Simulation summary

Within vdW-DF, the point defect Ag<sub>Fe</sub> in CdI2-type FeBr<sub>2</sub> (doped with 11.1% silver) is found to have a net spin magnetic moment per cell of 33 μB and a maximum atom-resolved spin moment of 3.535 μB.

The point defect C<sub>N</sub> (next to 3 Ga and 3 In) in gallium aluminum indium nitride (GaAlInN<sub>3</sub>) (space group #156) (doped with 8.33% carbon) was studied in PBE (remark: doubtful), where its net spin magnetic moment per cell equals 0.249 μB and its maximum atom-resolved spin moment equals 0.041 μB.

The point defect Zr<sub>Al</sub> (4-fold site) in theta-Al<sub>2</sub>O<sub>3</sub> (1 out of 12) was studied in PBEsol, where its net spin magnetic moment per cell equals 1 μB and its maximum atom-resolved spin moment equals 0.257 μB.

The point defect Au<sub>Cd</sub> (site 1 of 5) in ZnCd<sub>5</sub>SSe<sub>5</sub> (space group #8) (doped with 10% gold) was studied in PBE (remark: doubtful: the moment doesn't fit the electron count, so bands are partly filled on this k-mesh), where its net spin magnetic moment per cell equals 0.541 μB and its maximum atom-resolved spin moment equals 0.120 μB.

The point defect N<sub>i</sub><sup>×</sup> in scandium indium aluminum nitride (ScIn<sub>2</sub>AlN<sub>4</sub>) (space group #65) (32 atoms per supercell) was studied in r²SCAN (remark: doubtful: the moment doesn't fit the electron count, so bands are partly filled on this k-mesh), where its net spin magnetic moment per cell equals 0.502 μB and its maximum atom-resolved spin moment equals 0.133 μB.

Within PBE, S substituting for Cl in KZn2BO3Cl2 (space group R32) (1 in 8) is found to have a net spin magnetic moment per cell of 1 μB and a maximum atom-resolved spin moment of 0.827 μB.

Within HSE06, the point defect Na<sub>i</sub><sup>×</sup> in Na<sub>3</sub>ClI<sub>2</sub> (space group #164) (24 atoms per supercell) (remark: doubtful) is found to have a net spin magnetic moment per cell of 0.500 μB and a maximum atom-resolved spin moment of 0.017 μB.

The point defect Vac<sub>I</sub><sup>×</sup> (4-fold site) in cesium copper iodide (CsCu<sub>2</sub>I<sub>3</sub>) (space group #63) (24 atoms per supercell) was studied in LDA (remark: doubtful), where its net spin magnetic moment per cell equals 0.334 μB and its maximum atom-resolved spin moment equals 0.055 μB.

Within HSEsol, the point defect Vac<sub>Ge</sub><sup>×</sup> (next to 3 Ge and 1 Si) in Ge<sub>2</sub>Si (space group #12) (biaxial ε<sub>∥</sub> = +0.5% in (001) ({311} in cubic indices), 36 atoms/cell) (remark: doubtful) is found to have a net spin magnetic moment per cell of 2 μB.

The point defect Ti<sub>V</sub> in SbVSe<sub>4</sub> (space group #187) (+2% biaxial strain in the (0001) plane (indexed on the ordered cell), 1 in 4) was studied in rev-vdW-DF2 (remark: doubtful), where its net spin magnetic moment per cell equals 3.353 μB.

The point defect In<sub>Hg</sub> (site 2 of 3) in mercury zinc sulfide (HgZnS<sub>2</sub>) (space group #156) (1 out of 9) was studied in LDA (remark: doubtful), where its net spin magnetic moment per cell equals 0.001 μB and its maximum atom-resolved spin moment equals 0.000 μB.

The point defect Sb<sub>Ge</sub> in Ge<sub>3</sub>Si<sub>3</sub>N<sub>8</sub> (space group #174) (1 out of 6) was studied in PBE (remark: doubtful), where its net spin magnetic moment per cell equals 0.333 μB and its maximum atom-resolved spin moment equals 0.064 μB.

Within PW91, the point defect Cu<sub>Zn</sub> in magnesium zinc oxide (MgZnO<sub>2</sub>) (space group #123) (biaxial ε<sub>∥</sub> = -1.5% on (001), doping level 1/8) is found to have a net spin magnetic moment per cell of 1 μB and a maximum atom-resolved spin moment of 0.581 μB.

Within LDA, a neutral Li-on-Zn antisite in Li4Zn4As3P (space group P-43m) (24-atom cell) (remark: doubtful) is found to have a net spin magnetic moment per cell of 0.001 μB and a maximum atom-resolved spin moment of 0.000 μB.

Within PBEsol, the point defect Cu<sub>Zr</sub> in hafnium zirconium oxide (HfZrO<sub>4</sub>) (space group #115) (1 out of 4) is found to have a net spin magnetic moment per cell of 1 μB and a maximum atom-resolved spin moment of 0.346 μB.

A neutral Li interstitial in Li2ClBr (space group P4/mmm) (32-atom cell) was studied in PBE+D3(BJ), where its net spin magnetic moment per cell equals 0.998 μB and its maximum atom-resolved spin moment equals 0.074 μB.

Within LDA, a neutral As interstitial in zircon-type YAsO4 (space group I41/amd) (36-atom cell) is found to have a net spin magnetic moment per cell of 1 μB and a maximum atom-resolved spin moment of 0.478 μB.

Within LDA, a neutral F vacancy (next to 1 Sn) in Tl4GeSnF12 (space group P-3m1) (36-atom cell) is found to have a net spin magnetic moment per cell of 1 μB.

Within PBE, the point defect Sb<sub>Zr</sub> in barium zirconium titanium oxide (Ba<sub>2</sub>ZrTiO<sub>6</sub>) (space group #225) (1 out of 4) (remark: doubtful) is found to have a net spin magnetic moment per cell of 0.405 μB and a maximum atom-resolved spin moment of 0.103 μB.

Within PBE, the point defect Vac<sub>N</sub><sup>×</sup> (site 4 of 8) in SiGe<sub>5</sub>N<sub>8</sub> (space group #6) (28 atoms per supercell) (remark: doubtful: the moment doesn't fit the electron count, so bands are partly filled on this k-mesh) is found to have a net spin magnetic moment per cell of 0.562 μB and a maximum atom-resolved spin moment of 0.155 μB.

The point defect Co<sub>Os</sub> in omeiite (OsAs<sub>2</sub>) (space group #58) (biaxial ε<sub>∥</sub> = +0.5% on (010), doping level 1/8) was studied in r²SCAN, where its net spin magnetic moment per cell equals 1 μB and its maximum atom-resolved spin moment equals 0.922 μB.

The point defect Ga<sub>Mg</sub> in tetragonal MgH<sub>2</sub> (1 out of 16) was studied in PBEsol (remark: doubtful), where its net spin magnetic moment per cell equals 0.097 μB and its maximum atom-resolved spin moment equals 0.024 μB.

The point defect In<sub>Ge</sub> in Ge<sub>2</sub>SiN<sub>4</sub> (space group #122) (doped with 25% indium) was studied in PBE+D3(BJ), where its net spin magnetic moment per cell equals 0.999 μB and its maximum atom-resolved spin moment equals 0.076 μB.

The point defect Sb<sub>Si</sub> in SnZnSi<sub>2</sub>O<sub>7</sub> (space group #5) (1 out of 6) was studied in PBE (remark: doubtful), where its net spin magnetic moment per cell equals 0.925 μB.